crystal  case  method  remark  (+1/0) charge transition level above the a-InGaZnO4 VBM [eV]
O_i at the a-SiO2/a-InGaZnO4 interface (model no. 2)  6.3 Å into the amorphous InGaZnO4 from interface 2, bonded to 1 Ga + 1 In + 1 Zn at charge +2, bonded to 1 Ga + 1 In + 1 Zn at charge -2  r²SCAN  one site in one model; the glass itself may hold the carrier; the defect moves or rebonds away from this site; the same calculation in HSE06 missed its lab check  0.17